Simulation summary

Compound	Space group	System	Functional	Energy measured from that of the C222 ordering with an unlike-pair fraction of 100% [meV/atom]
HfZr2TiO8	P2, No. 3	P2 configuration, 75% heteroatomic pairs	PBEsol+U	0.809